First-principles data

According to SG4, Y₂MnPt₃Si₄ in P4̄m2, tetragonal has an average DOS within approximately ±0.2 eV of the Fermi level of 0.497 states/eV per atom.
At the DFT-LDA level, FePd₆Cu in P4/mmm, tetragonal (remark: without LO-TO splitting) shows a top zone-centre optical mode of 245 cm⁻¹.
According to DFT (PBEsol), GdCu2Ge2 in I4/mmm has a net magnetization of 1.40 μ_B/atom.
At the DFT (r2SCAN) level, Nb₂Fe₂In in P4/mbm, tetragonal shows a volume per atom of 15.3 A^3/atom.
According to r2SCAN+rVV10+SOC, C₂₂H₁₂Se₄ in P1̄, triclinic has a calculated band gap of 1.61 eV.
At the r2SCAN+rVV10 level, Ta6MoW4Ru in Imm2 shows an average DOS within approximately ±0.4 eV of the Fermi level of 0.532 states/eV per atom.
According to HISS, Zr₆Ge₂N in P3̄1m, trigonal (under biaxial strain of -2% in the (112̄0) plane) has an average DOS within approximately ±0.2 eV of the Fermi level of 0.415 states/eV per atom, a strain energy of 4.621 meV per atom and a mean in-plane stress σ_∥ (positive = tensile) of -2.858 GPa.
At the PET-MAD-S 1.6 (machine-learned potential) level, Zr₄RuAlC₂ in P6̄m2, hexagonal shows a bulk modulus B_0 of 139 GPa.
According to vdW-DF2, Nb2GeSe2 in R-3m (remark: doubtful: it includes the strain energy of another functional's geometry) has a formation energy of -0.39 eV/atom.
According to PET-MAD-S 1.6 (machine-learned potential), In₄CSeS in Imma, orthorhombic has a volume per atom of 23.9 A^3/atom.
According to DFT (r2SCAN), Y7Ir2Te2 in Imm2 (+1% biaxial strain in the (010) plane) has an average DOS within approximately ±0.4 eV of the Fermi level of 0.743 states/eV per atom, a strain energy of 1.875 meV per atom and a mean in-plane stress σ_∥ (positive = tensile) of 1.114 GPa.
According to DFT (PBEsol), Sc₂TaNbO₈ in Pnc2, orthorhombic (at 16 GPa) has a volume per atom of 10.7 A^3/atom.
According to DFT-LDA, Rh₈Cu in I4/mmm, tetragonal has an average DOS within approximately ±0.2 eV of the Fermi level of 1.697 states/eV per atom.
According to DFT (r2SCAN), Zr₃NbAl₂C₂ in P3m1, trigonal (under biaxial strain of -1% in the (0001) plane) has an average DOS within approximately ±0.2 eV of the Fermi level of 0.353 states/eV per atom, a strain energy of 2.946 meV per atom and a mean in-plane stress σ_∥ (positive = tensile) of -2.941 GPa.
According to DFT (r2SCAN), MoCo₂NiSi₅ in Cm, monoclinic has a volume per atom of 13.2 A^3/atom.
According to hybrid DFT (HSE06), AgZn₂GaS₂Se₂ in Cm, monoclinic has a mean distance between the zinc site and the 4 closest atoms of 2.441 angstrom.